Calculated properties

Compound, Symmetry, Theory, Formation energy [eV/atom], measured
Nb5Si3, I4/mcm, r2SCAN, -0.74, formation enthalpy = -0.629 eV/atom (298 K)
InOBr, Pmmn, r2SCAN+rVV10, -1.51, -